Relaxed structures from a DFT study of Mg on Al's site at the Sb core of the 30° Shockley partial in AlSb (F-43m)

They can include metastable forms and reference structures, such as a clean host or a free molecule. Learned potentials proposed many of the starting structures, and made any amorphous part.

The defect in the dipole's cell (Al287MgSb288, charge -3), relaxed in r2SCAN:
576
Lattice="23.3494 -21.4254 1.0394 22.1577 21.4254 -0.9375 0 0 17.4789" pbc="T T T"
Sb 13.608 10.243 -0.403
Al 16.148 11.126 -0.265
Al 31.298 11.153 -0.321
Sb 18.722 6.67 -0.22
Sb 26.311 6.672 -0.179
Al 21.248 7.556 -0.179
Al 28.825 7.563 -0.235
Sb 21.227 10.233 -0.19
Sb 28.793 10.231 -0.235
Al 23.752 11.124 -0.18
Sb 16.178 13.81 -0.233
Al 18.718 14.696 -0.152
Al 26.278 14.696 -0.164
Al 26.382 4.001 -0.121
Sb 23.757 13.799 -0.136
Sb 18.781 17.372 -0.057
Sb 26.305 17.367 -0.071
Al 16.529 0.41 0.044
Al 21.319 18.28 -0.026
Sb 14.108 -0.559 0.136
Al 14.163 -3.19 0.321
Al 29.267 -3.117 0.251
Sb 31.91 -7.559 0.422
Sb 34.462 -3.906 0.416
Al 11.692 -6.854 0.497
Al 34.443 -6.612 0.523
Sb 11.715 -4.236 0.521
Sb 9.139 -7.624 0.659
Al 6.659 -3.137 0.812
Al 37.023 -3.063 0.912
Sb 6.673 -0.46 1.088
Al 4.234 0.472 1.1
Sb 44.855 -0.464 1.176
Al 42.371 0.449 1.238
Sb 4.606 3.134 1.345
Sb 37.187 -0.402 1.369
Al 7.198 3.968 1.443
Sb 7.243 6.663 1.521
Al 37.576 4.084 1.62
Sb 37.619 6.745 1.659
Al 9.791 7.542 1.704
Sb 12.43 3.029 1.799
Sb 35.068 3.264 1.812
Al 32.585 7.624 1.808
Sb 32.571 10.279 1.837
Al 12.341 11.167 1.757
Al 14.951 3.97 1.929
Sb 14.903 6.661 1.856
Sb 30.093 6.681 1.942
Sb 17.425 10.237 1.932
Sb 20.077 3.111 2.05
Al 30.155 4.007 2.005
Sb 22.528 6.673 2.013
Al 17.435 7.554 1.951
Al 25.046 7.561 2.007
Sb 25.016 10.233 2
Al 19.957 11.124 1.993
Al 27.534 11.124 1.959
Sb 19.973 13.802 2.035
Sb 27.529 13.791 2.001
Sb 32.738 -0.449 2.119
Sb 27.651 3.11 2.068
Al 22.592 3.998 2.071
Al 22.502 14.696 2.058
Al 25.072 18.281 2.135
Sb 10.425 -0.703 2.165
Sb 17.802 -0.461 2.242
Sb 25.305 -0.459 2.215
Al 12.849 0.385 2.244
Al 20.279 0.442 2.221
Al 27.81 0.437 2.179
Sb 22.547 17.371 2.153
Sb 20.391 -18.297 2.402
Al 22.916 -17.393 2.371
Sb 22.992 -14.716 2.448
Al 22.992 -6.69 2.446
Sb 22.932 -4.016 2.369
Al 17.893 -3.133 2.388
Al 25.45 -3.13 2.377
Al 17.975 -13.805 2.508
Al 25.525 -13.828 2.462
Sb 17.979 -11.137 2.532
Sb 25.548 -11.148 2.487
Al 28.085 -10.27 2.542
Al 20.496 -10.249 2.484
Sb 20.474 -7.577 2.461
Sb 28.074 -7.588 2.503
Al 15.445 -6.735 2.543
Sb 15.415 -4.079 2.493
Sb 30.562 -4.009 2.479
Al 33.088 -3.074 2.531
Al 30.604 -6.688 2.582
Al 35.05 0.725 2.62
Sb 33.162 -11.18 2.692
Al 12.951 -10.318 2.659
Sb 12.953 -7.677 2.672
Sb 35.712 -7.556 2.74
Al 10.436 -3.323 2.677
Al 7.885 -6.736 2.865
Al 38.261 -6.702 2.981
Sb 7.893 -4.081 2.951
Sb 38.318 -4.021 3.073
Al 40.881 -3.144 3.177
Al 8.161 0.361 3.227
Sb 2.999 -0.462 3.256
Al 0.532 0.458 3.311
Sb 41.134 -0.474 3.409
Al 38.642 0.401 3.511
Sb 8.511 3.031 3.616
Sb 38.795 3.103 3.756
Al 11.096 3.872 3.94
Sb 11.074 6.593 3.907
Al 36.368 7.619 3.868
Al 33.866 4.187 4.009
Sb 33.829 6.824 4.001
Al 13.604 7.538 4.018
Sb 13.609 10.241 3.965
Al 31.312 11.151 4.044
Al 28.832 7.575 4.132
Sb 28.8 10.243 4.133
Al 16.147 11.13 4.106
Sb 16.17 13.817 4.14
Sb 16.267 3.103 4.156
Sb 31.424 3.113 4.178
Al 18.788 3.996 4.218
Al 26.381 4.001 4.246
Sb 18.726 6.675 4.151
Sb 26.319 6.675 4.189
Al 21.252 7.56 4.191
Sb 21.231 10.236 4.179
Al 23.756 11.129 4.189
Sb 23.766 13.803 4.23
Al 18.71 14.697 4.224
Al 26.288 14.705 4.2
Al 31.519 0.416 4.329
Sb 23.873 3.109 4.268
Sb 18.766 17.374 4.327
Sb 26.332 17.375 4.284
Sb 21.545 -0.454 4.417
Sb 29.021 -0.457 4.408
Al 16.501 0.432 4.388
Al 24.042 0.438 4.395
Al 21.304 18.279 4.354
Al 21.663 -3.126 4.548
Sb 14.027 -0.48 4.489
Sb 24.155 -18.291 4.551
Al 19.14 -17.4 4.604
Al 26.704 -17.393 4.575
Al 21.733 -13.825 4.641
Sb 24.261 -7.583 4.641
Sb 19.159 -4.021 4.581
Sb 26.732 -4.024 4.586
Al 14.124 -3.155 4.644
Al 29.254 -3.119 4.628
Sb 19.213 -14.722 4.677
Sb 26.781 -14.714 4.652
Al 29.334 -13.855 4.737
Sb 29.363 -11.161 4.74
Sb 21.752 -11.148 4.667
Al 16.725 -10.259 4.734
Al 24.278 -10.259 4.667
Sb 16.707 -7.598 4.726
Al 19.212 -6.69 4.65
Al 26.789 -6.7 4.672
Sb 14.215 -11.155 4.837
Sb 31.913 -7.559 4.791
Al 11.681 -6.777 4.849
Sb 34.478 -3.907 4.781
Al 31.9 -10.258 4.852
Al 34.448 -6.615 4.889
Sb 11.665 -4.136 4.871
Sb 9.149 -7.617 5.024
Al 6.691 -3.118 5.172
Al 35.109 0.724 5.235
Al 37.061 -3.099 5.263
Sb 6.797 -0.447 5.393
Al 4.324 0.454 5.41
Sb 44.793 -0.463 5.587
Sb 37.418 -0.472 5.722
Al 42.305 0.447 5.653
Sb 4.629 3.123 5.702
Al 7.229 3.929 5.809
Sb 7.256 6.636 5.879
Al 37.602 4.086 5.961
Sb 37.629 6.745 6.032
Sb 35.111 3.239 6.137
Al 9.802 7.521 6.062
Al 12.34 11.164 6.125
Sb 10.29 -0.622 6.196
Sb 12.434 3.035 6.196
Sb 14.907 6.666 6.229
Al 32.581 7.645 6.213
Sb 32.57 10.299 6.224
Al 14.95 3.976 6.311
Al 30.146 4.018 6.343
Sb 30.09 6.692 6.312
Al 17.438 7.557 6.321
Sb 17.429 10.239 6.299
Al 27.539 11.134 6.328
Sb 20.081 3.115 6.426
Sb 27.644 3.114 6.438
Al 22.598 3.999 6.445
Sb 22.531 6.675 6.382
Al 25.05 7.565 6.374
Sb 25.02 10.238 6.368
Al 19.962 11.125 6.361
Sb 19.982 13.802 6.401
Sb 27.537 13.802 6.368
Al 22.511 14.699 6.423
Sb 32.956 -0.388 6.473
Sb 22.567 17.373 6.514
Al 25.096 18.286 6.491
Sb 17.765 -0.453 6.595
Sb 25.282 -0.461 6.606
Al 12.673 0.367 6.621
Al 20.257 0.443 6.578
Al 27.775 0.441 6.58
Al 22.904 -17.393 6.746
Sb 22.931 -4.019 6.748
Sb 20.376 -18.298 6.778
Sb 22.987 -14.715 6.82
Al 25.519 -13.822 6.835
Sb 20.475 -7.578 6.84
Al 22.992 -6.691 6.822
Sb 15.38 -4.029 6.84
Sb 30.587 -3.984 6.842
Al 17.876 -3.124 6.751
Al 25.447 -3.132 6.753
Al 17.982 -13.806 6.879
Sb 17.985 -11.14 6.911
Sb 25.549 -11.142 6.856
Al 28.086 -10.261 6.908
Al 20.499 -10.249 6.859
Sb 28.083 -7.577 6.87
Al 15.429 -6.696 6.902
Al 30.615 -6.668 6.946
Al 33.119 -3.039 6.889
Al 12.942 -10.276 7.03
Sb 12.931 -7.624 7.033
Al 10.403 -3.12 7.028
Sb 33.166 -11.196 7.054
Sb 35.708 -7.558 7.111
Al 7.892 -6.711 7.228
Sb 7.909 -4.058 7.318
Al 38.255 -6.7 7.362
Sb 38.3 -4.017 7.471
Al 40.861 -3.136 7.561
Sb 3.07 -0.457 7.583
Al 8.28 0.336 7.627
Al 0.593 0.455 7.654
Sb 41.041 -0.458 7.836
Al 38.541 0.476 7.971
Sb 8.517 3.028 8.005
Sb 38.78 3.15 8.141
Al 36.364 7.625 8.236
Al 11.088 3.889 8.322
Sb 11.076 6.607 8.279
Sb 13.612 10.247 8.334
Al 33.864 4.067 8.351
Sb 33.853 6.737 8.359
Al 13.605 7.546 8.389
Al 31.303 11.181 8.415
Sb 16.265 3.11 8.532
Sb 31.389 3.141 8.536
Sb 18.728 6.679 8.522
Al 28.828 7.576 8.504
Sb 21.234 10.24 8.55
Sb 28.8 10.247 8.503
Al 16.152 11.128 8.474
Sb 16.182 13.812 8.506
Al 31.604 0.478 8.617
Sb 23.873 3.11 8.643
Al 18.785 4 8.592
Al 26.384 4.006 8.619
Sb 26.315 6.679 8.561
Al 21.254 7.563 8.561
Al 23.759 11.133 8.558
Sb 23.769 13.807 8.6
Al 18.722 14.697 8.588
Al 26.291 14.711 8.568
Sb 29.099 -0.447 8.745
Sb 18.788 17.373 8.684
Sb 26.334 17.382 8.655
Al 21.329 18.28 8.716
Sb 13.987 -0.461 8.816
Sb 21.512 -0.453 8.786
Al 16.468 0.436 8.752
Al 24.012 0.437 8.772
Sb 24.169 -18.292 8.911
Al 26.717 -17.397 8.927
Sb 19.137 -4.015 8.949
Al 21.645 -3.125 8.917
Al 19.142 -17.395 8.984
Sb 26.787 -14.716 9.013
Al 21.736 -13.823 9.015
Sb 21.758 -11.146 9.039
Al 24.283 -10.256 9.039
Sb 24.269 -7.58 9.012
Al 19.197 -6.686 9.02
Al 26.797 -6.694 9.04
Sb 26.744 -4.017 8.954
Al 14.101 -3.127 9.017
Al 29.269 -3.114 8.992
Sb 19.215 -14.718 9.052
Al 29.339 -13.855 9.086
Sb 29.364 -11.162 9.1
Al 16.713 -10.251 9.099
Sb 16.687 -7.585 9.085
Sb 14.195 -11.135 9.21
Al 31.899 -10.254 9.207
Sb 31.91 -7.557 9.155
Al 11.665 -6.708 9.213
Sb 11.625 -4.062 9.214
Sb 34.462 -3.907 9.154
Al 34.443 -6.613 9.26
Sb 9.146 -7.592 9.391
Al 6.696 -3.116 9.539
Al 37.022 -3.064 9.653
Sb 6.803 -0.441 9.748
Al 4.331 0.458 9.776
Sb 44.87 -0.465 9.937
Al 42.382 0.446 9.99
Sb 37.185 -0.404 10.113
Sb 4.625 3.13 10.067
Al 7.214 3.967 10.158
Sb 7.25 6.666 10.241
Al 37.577 4.083 10.361
Sb 37.622 6.744 10.4
Al 9.792 7.56 10.414
Al 32.588 7.641 10.547
Al 12.344 11.173 10.493
Sb 12.428 3.047 10.568
Sb 35.068 3.264 10.552
Sb 14.907 6.673 10.6
Sb 32.57 10.3 10.574
Sb 10.293 -0.579 10.68
Al 14.941 3.983 10.685
Al 30.157 4.015 10.744
Sb 30.096 6.691 10.68
Al 17.438 7.562 10.694
Al 25.047 7.565 10.747
Sb 17.43 10.244 10.672
Sb 25.019 10.238 10.739
Al 19.963 11.13 10.732
Al 27.537 11.136 10.697
Sb 27.535 13.803 10.737
Sb 20.073 3.114 10.799
Sb 27.653 3.114 10.808
Al 22.59 3.999 10.815
Sb 22.528 6.674 10.754
Sb 19.983 13.809 10.774
Al 22.514 14.704 10.794
Sb 32.739 -0.45 10.858
Al 20.227 0.441 10.95
Al 27.812 0.441 10.919
Sb 22.572 17.379 10.89
Al 25.105 18.29 10.865
Sb 25.306 -0.458 10.956
Sb 17.731 -0.447 10.968
Al 12.697 0.375 10.999
Sb 20.397 -18.299 11.143
Al 22.922 -17.396 11.11
Sb 22.931 -4.015 11.111
Al 17.852 -3.117 11.122
Al 25.45 -3.129 11.117
Sb 22.996 -14.718 11.188
Al 17.976 -13.803 11.249
Al 25.529 -13.829 11.202
Sb 25.552 -11.15 11.226
Al 20.498 -10.247 11.225
Sb 20.474 -7.576 11.202
Sb 28.076 -7.589 11.24
Al 22.992 -6.688 11.187
Sb 15.357 -4.029 11.206
Sb 30.564 -4.01 11.218
Sb 17.981 -11.135 11.272
Al 28.087 -10.27 11.274
Al 15.415 -6.689 11.269
Al 30.607 -6.689 11.319
Al 33.089 -3.074 11.271
Sb 33.163 -11.167 11.415
Al 12.926 -10.226 11.402
Sb 12.895 -7.558 11.418
Al 10.389 -3.088 11.411
Al 35.049 0.725 11.36
Sb 35.715 -7.552 11.477
Al 7.889 -6.714 11.599
Al 38.264 -6.699 11.72
Sb 7.912 -4.064 11.682
Sb 38.322 -4.02 11.813
Al 40.886 -3.145 11.917
Al 8.232 0.419 11.937
Sb 3.107 -0.452 11.978
Al 0.611 0.45 12.047
Sb 41.136 -0.475 12.154
Al 38.644 0.399 12.252
Sb 8.492 3.09 12.36
Sb 38.8 3.1 12.493
Sb 11.063 6.661 12.626
Al 36.363 7.635 12.595
Al 11.066 3.963 12.659
Al 33.866 4.191 12.746
Sb 33.828 6.83 12.737
Sb 13.613 10.256 12.705
Al 13.605 7.557 12.758
Al 16.151 11.139 12.845
Al 31.314 11.164 12.783
Sb 16.249 3.103 12.905
Sb 31.425 3.114 12.915
Sb 18.723 6.675 12.893
Sb 26.319 6.677 12.928
Al 21.249 7.56 12.931
Al 28.832 7.581 12.87
Sb 21.232 10.238 12.919
Sb 28.802 10.251 12.871
Al 23.757 11.131 12.928
Sb 16.176 13.825 12.879
Al 26.294 14.707 12.94
Sb 23.872 3.109 13.009
Al 18.77 3.994 12.964
Al 26.381 4.002 12.986
Sb 23.77 13.807 12.969
Al 18.717 14.702 12.962
Sb 26.34 17.382 13.03
Sb 21.523 -0.452 13.138
Sb 29.023 -0.458 13.147
Al 16.414 0.422 13.129
Al 24.026 0.436 13.126
Al 31.52 0.417 13.067
Sb 18.776 17.378 13.065
Al 21.318 18.282 13.088
Sb 13.942 -0.465 13.204
Sb 24.171 -18.293 13.285
Al 19.145 -17.402 13.343
Al 26.719 -17.4 13.298
Sb 19.14 -4.014 13.307
Sb 26.734 -4.026 13.324
Al 21.648 -3.123 13.28
Sb 19.218 -14.723 13.415
Sb 26.791 -14.718 13.387
Al 21.738 -13.826 13.38
Sb 21.756 -11.149 13.405
Al 24.282 -10.26 13.406
Sb 16.692 -7.58 13.443
Sb 24.264 -7.584 13.38
Al 19.202 -6.683 13.382
Al 26.792 -6.702 13.41
Al 14.095 -3.103 13.385
Al 29.256 -3.121 13.367
Al 29.339 -13.844 13.457
Sb 29.365 -11.154 13.472
Al 16.719 -10.243 13.463
Sb 31.916 -7.558 13.529
Sb 34.479 -3.906 13.52
Sb 14.206 -11.133 13.55
Al 31.904 -10.256 13.585
Al 11.632 -6.633 13.621
Al 34.45 -6.613 13.628
Sb 11.578 -3.953 13.653
Sb 9.142 -7.6 13.765
Al 6.713 -3.144 13.908
Al 37.061 -3.098 14.001
Al 35.105 0.725 13.974
Sb 6.916 -0.468 14.108
Al 4.419 0.45 14.163
Sb 44.827 -0.46 14.31
Al 42.328 0.447 14.385
Sb 4.633 3.128 14.44
Sb 37.414 -0.471 14.46
Al 7.203 3.995 14.529
Sb 7.25 6.683 14.616
Al 37.602 4.087 14.692
Sb 37.629 6.746 14.753
Al 9.801 7.545 14.802
Sb 12.356 3.122 14.875
Sb 35.111 3.241 14.874
Al 12.343 11.172 14.866
Al 14.891 3.978 15.036
Sb 14.903 6.67 14.969
Sb 30.089 6.691 15.049
Al 32.58 7.643 14.951
Sb 17.429 10.243 15.039
Sb 32.568 10.297 14.96
Al 30.146 4.016 15.081
Sb 22.526 6.67 15.121
Al 17.433 7.561 15.062
Al 25.044 7.557 15.113
Sb 25.012 10.229 15.108
Al 19.961 11.126 15.101
Al 27.53 11.118 15.069
Sb 19.983 13.804 15.141
Sb 27.516 13.783 15.115
Sb 32.955 -0.389 15.212
Sb 20.075 3.109 15.163
Sb 27.644 3.112 15.176
Al 22.591 3.995 15.184
Al 22.513 14.7 15.163
Al 25.097 18.288 15.235
Sb 17.751 -0.456 15.315
Sb 25.277 -0.463 15.335
Al 20.243 0.436 15.307
Al 27.771 0.438 15.314
Sb 22.568 17.376 15.255
Sb 20.385 -18.298 15.515
Al 22.915 -17.396 15.48
Sb 22.926 -4.018 15.478
Al 17.866 -3.124 15.485
Al 25.444 -3.134 15.487
Mg 12.602 0.412 15.477
Sb 22.993 -14.718 15.558
Al 17.982 -13.802 15.611
Al 25.526 -13.826 15.571
Sb 17.983 -11.135 15.637
Sb 25.553 -11.145 15.595
Al 28.09 -10.264 15.648
Al 20.498 -10.247 15.592
Sb 20.472 -7.576 15.568
Sb 28.085 -7.579 15.61
Al 15.428 -6.695 15.633
Al 22.989 -6.69 15.556
Sb 15.371 -4.034 15.562
Sb 30.588 -3.988 15.582
Al 33.119 -3.039 15.628
Al 12.938 -10.274 15.746
Sb 12.926 -7.621 15.736
Al 30.618 -6.673 15.687
Sb 33.166 -11.178 15.797
Sb 35.71 -7.552 15.852
Al 7.872 -6.755 15.975
Al 10.362 -3.227 15.978
Al 38.257 -6.696 16.101
Sb 7.862 -4.108 16.082
Sb 38.302 -4.014 16.209
Al 40.863 -3.133 16.296
Sb 3.101 -0.453 16.316
Al 7.962 0.423 16.433
Al 0.613 0.454 16.384
Sb 41.042 -0.455 16.56
Sb 10.317 -0.667 16.727
Al 38.542 0.48 16.703
Sb 8.451 3.079 16.733
Sb 38.78 3.154 16.875
Al 11.06 3.907 17.023
Sb 11.055 6.62 17.033
Al 36.368 7.609 16.96
Al 33.863 4.063 17.089
Sb 33.853 6.732 17.095
Al 13.595 7.541 17.127
Sb 16.247 3.083 17.25
Sb 31.387 3.138 17.274
Al 18.766 3.989 17.323
Al 31.601 0.475 17.355
Sb 23.873 3.106 17.379
Sb 21.515 -0.456 17.513
Sb 29.095 -0.449 17.482
Al 24.013 0.433 17.505
Sb 24.17 -18.292 17.653
Al 19.143 -17.393 17.719
Al 26.716 -17.398 17.67
Al 21.736 -13.823 17.749
Sb 24.267 -7.58 17.748
Sb 19.143 -4.021 17.676
Sb 26.741 -4.019 17.691
Al 21.649 -3.127 17.651
Sb 19.213 -14.715 17.786
Sb 26.789 -14.717 17.754
Al 29.338 -13.849 17.838
Sb 29.363 -11.157 17.848
Sb 21.756 -11.145 17.774
Al 16.716 -10.258 17.831
Al 24.282 -10.257 17.776
Sb 16.693 -7.593 17.812
Al 19.202 -6.691 17.752
Al 26.795 -6.696 17.779
Sb 14.203 -11.156 17.919
Al 31.901 -10.257 17.958
